First-principles data

With PET-OMat-S (machine-learned potential), we obtain for MgCd2ZnTeS3 [P1] a volume of 26.1 A^3/atom.
With PBEsol, we obtain for TaTi4C5 [R-3m, No. 166] an average DOS within approximately ±0.4 eV of the Fermi level of 0.215 states/eV per atom.
Calculations on the (100) surface of BAl2As2Sb [Imm2] (3.9 Å film) with PBEsol yield an E_surf of 0.68 J/m^2.
With PBE, we obtain for a film with its surfaces parallel to the (110) planes of Fe3Ni2 (thickness ≈ 8 Å, indexed as {321} in the underlying cubic cell, Ru substituted for the outermost Fe) a net magnetization of 1.45 μB/atom.
With PBEsol, we obtain for Sn-site Al (AlSn) in NaCl-type tin monophosphide (1 out of 16) an average DOS within approximately ±0.4 eV of the Fermi level of 0.318 states/eV per atom.
Calculations on Be2LaYO5 [Cc] with SevenNet-l3i5 (machine-learned potential) yield a Hill shear modulus of 68.11 GPa, a Young's modulus (Voigt–Reuss–Hill average) of 175.2 GPa, a Poisson's ratio from the Hill-averaged bulk and shear moduli of 0.286, a longitudinal wave speed c_L in a polycrystal of 6.472 km s⁻¹, a v_t (polycrystal) of 3.542 km s⁻¹ and a Debye temperature (elastic) of 527.5 K.
With PET-OMAD-S (machine-learned potential), we obtain for InGaP2 [Cm, No. 8] an enthalpy of formation of -0.29 eV/atom.
With SCAN, we obtain for ScInAlGaO6 [Cm] a m_e* of 0.35 mₑ.
With LDA, we obtain for a (001)-oriented surface of Co2NiCu2 [Immm, No. 71] (film thickness 6.2 Å) an average DOS within approximately ±0.2 eV of the Fermi level of 1.578 states/eV per atom, a spin polarization ratio near the Fermi energy of -75.21 % and a maximum atom-resolved spin moment of 1.768 μ_B.
With EAM (force field), we obtain for the (11-20) surface of NiFe [R-3m] (8.7 Å film) an E_surf of 1.89 J/m^2.
With optB88-vdW, we obtain for the (10-10) surface of MgYAg [P-62m] (13.1 Å film) (remark: doubtful: it includes the strain energy of another functional's geometry) an E_surf of 1.37 J/m^2.
Calculations on a (001)-oriented surface of YNbO4 (yttrium orthoniobate) [P2/c, No. 13] (film thickness 7.9 Å) with PBE0@PBE yield an ionization potential of 8.78 eV.
Calculations on a film with its surfaces parallel to the (10-11) planes of Ti2O (dititanium monoxide) (thickness ~11 Å, Co replacing the outermost Ti atoms) with PBE yield an average DOS within approximately ±0.2 eV of the Fermi level of 0.600 states/eV per atom.
Calculations on a neutral S-on-Se antisite in a sheet of Sn2SeS3 (36-atom cell) with HSE06 yield a calculated maximum bandgap in the neighbourhood of the Fermi energy of 2.009 eV and a calculated electronic gap between occupied and empty levels of 2.009 eV.
With PBEsol, we obtain for Si3H [P-3m1, No. 164] a calculated bandgap of 0.76 eV.
With r2SCAN, we obtain for Si-site B (BSi) (site 1 of 2) in GeSi3O8 [C2, No. 5] (1 out of 6) a calculated maximum bandgap in the neighbourhood of the Fermi energy of 5.030 eV and a calculated electronic gap between occupied and empty levels of 0.336 eV.